We ran RPBE//rev-vdW-DF2 on the elementary step SiH3CH3* → SiH2CH3* + H* on tetragonal MoSi2(112) (Si termination) with PF3 pre-adsorbed at 4.0 per nm² (lateral cell area: 1.24 nm²) (remark: the layer has a lower arrangement that the search missed; the surface itself rearranges; counts from the reactant's rearranged layer; the top may be too high, as its layer is in a higher form than the reactant's; the search may have missed a lower arrangement of the layer; only an estimate, as no saddle converged; it binds differently on the clean surface) and found that its energy of the transition state less that on the clean surface, both relative to the gas is 0.65 eV. We ran RPBE on r2SCAN+rVV10 geometries on a wurtzite-phase Al0.75Y0.25N (0001) layer between two grounded Co (0001) contacts (single-domain film 8 cation planes thick, atomically sharp interfaces, less abundant cation ordered in zigzag chains, hexagonal close-packed cobalt strained to match the film) (remark: the same calculation in HSE06 missed its lab check) and found that its electron barrier (interface that the polarization points away from) is 1.16 eV, its electron barrier (interface that the polarization points toward) is 1.42 eV, its hole barrier (interface that the polarization points away from) is 1.69 eV and its hole barrier (interface that the polarization points toward) is 1.43 eV.